* boron-doped Al$_{0.67}$Sc$_{0.33}$N, hexagonal BN-like polymorph with planarity enforced, 8.33% cation-site doping, clamped to the wurtzite phase's (0001) plane at -3% biaxial strain, one quasi-random Al28Sc16B4N48 cell: DFT-LDA (remark: not checked against measurements) lattice constant a 3.132 Å, lattice constant c 4.706 Å
* polar orthorhombic (Pca21) ZrO2 with N on 3.12% of the anion sites and compensating vacancies on 1.56% of the O sites, (001) film at -2% biaxial strain, Zr32O61N2 cell: DFT (PBEsol) (remark: not checked against measurements) lattice constant a 5.146 Å, lattice constant b 4.953 Å, lattice constant c 5.160 Å
* rutile TiO$_2$ with 1 Al_Ti and 1 H_i per 8-f.u. cell, lowest arrangement found, (110) film clamped to the lattice of RuO2, space group P1, the ideal rutile cell's axes a ≤ b: DFT (PBEsol) (remark: not checked against measurements) lattice constant a 4.444 Å, lattice constant b 4.541 Å, lattice constant c 3.094 Å, volume per formula unit 31.20 Å³, largest deviation of a cell angle from 90° 1.5 degrees
* tetragonal Ni$_2$BaGe$_2$ [I4/mmm]: DFT (r2SCAN) lattice constant a 4.181 Å, lattice constant c 11.614 Å
* wurtzite Al$_{0.67}$Sc$_{0.33}$N co-doped with Ca (2.08% of cation sites) and Si (2.08% of cation sites), stress-free, one quasi-random Al30Sc16SiCaN48 cell: DFT-LDA (remark: not checked against measurements) lattice constant a 3.253 Å, lattice constant c 4.932 Å
* polar orthorhombic (Pca21) HfO2 with Sc on 6.25% of the cation sites and compensating vacancies on 1.56% of the O sites, (001) film at +1% biaxial strain, one quasi-random Hf30Sc2O63 cell: DFT-LDA (remark: not checked against measurements) lattice constant a 5.226 Å, lattice constant b 5.027 Å, lattice constant c 4.976 Å
* B4 Al$_{0.75}$Sc$_{0.25}$N with 2.08% As occupancy of the anion site, stress-free, one quasi-random Al36Sc12N47As cell: r2SCAN+rVV10 (remark: not checked against measurements) lattice constant a 3.241 Å, lattice constant c 5.009 Å
* vacancy-compensated Ti-doped GaN in the layered hexagonal phase, kept flat, with 18.8% Ti and 6.25% vacancies per cation site, stress-free, one quasi-random Ga36Ti9N48 cell: r2SCAN+rVV10 (remark: not checked against measurements) lattice constant a 3.339 Å, lattice constant c 4.548 Å